## reaction MoCp2Cl2* → Mo(cyclo[CCHCHCHCH])CpCl2* + H* on Mo(110) precovered with 5.7 CH3 per nm², surface cell area 1.75 nm²
RPBE//rev-vdW-DF2 results
remark: any barrier to entering the layer is left out
ETS − E(gas-phase reactant): 1.67 eV

## reaction AlH3(N(CH3)3)* → AlH2(N(CH3)3)* + H* on Ir(111) precovered with 1.9 hfac per nm², 1.61 nm² cell, hfac: hexafluoroacetylacetonate
optB88-vdW//rev-vdW-DF2 results
remark: the same calculation in rev-vdW-DF2 missed its lab check on clean surfaces' barriers
ETS − E(gas-phase reactant): -4.68 eV

## reaction Rh(EtCp)(cod)* → Rh(cyclo[CH2CH2CHCHCH2CHCHCH])(EtCp)* + H* on Rh(111) precovered with 1.3 (EtCp) per nm², 1.57 nm² cell, cod: 1,5-cyclooctadiene
rev-vdW-DF2 results
remark: this method missed its lab check on clean surfaces' barriers; any barrier to entering the layer is left out
ETS − E(gas-phase reactant): -0.74 eV

## the reaction HCHO* → HCO* + H* on Ru(0001) precovered with 11.8 F per nm², 1.02 nm² cell
rev-vdW-DF2 results
remark: this method missed its lab check on clean surfaces' barriers; the barrier may be far too high, as the path may not begin at the reactant's lowest pose; any barrier to entering the layer is left out
ETS − E(gas-phase reactant): -0.10 eV

## decomposition of SiH2Cl2* to SiH2Cl* + Cl* on Ni/Si-terminated NiSi(111) preloaded with 1.9 (EtCp)/nm², surface cell area 1.54 nm²
RPBE//rev-vdW-DF2 results
remark: any barrier to entering the layer is left out; only an estimate, as no saddle converged
ETS − E(gas-phase reactant): 0.48 eV